Calculated properties

crystal	space group	system	theory	result
Rb<sub>2</sub>Li<sub>2</sub>SiO<sub>4</sub>	P-1	-	DFT (r2SCAN)	V/N 14.2 Å³/atom
Zr<sub>8</sub>Ga<sub>4</sub>CN<sub>3</sub>	P-3m1	-	DFT (r2SCAN)	ΔE<sub>f</sub> -1.16 eV/atom
Y2MoO6	C2/c	-	hybrid DFT (HSE06)	calculated E<sub>gap</sub> 3.43 eV
Mn<sub>6</sub>AlGe	P4/mmm	(112) surface plane	DFT (r2SCAN)	H adsorption energy (r2SCAN) -0.71 eV; N adsorption energy (r2SCAN) -1.02 eV; E<sub>ads</sub>(H) − E<sub>ads</sub>(N) (r2SCAN) 0.315 eV